Computed values

| Compound | Symmetry | Method | Formation energy per atom [eV atom⁻¹] |
|---|---|---|---|
| hexagonal O11 Sr1 Ta4 | P6_322 | r2SCAN+D3(BJ)-ATM | -3.24 |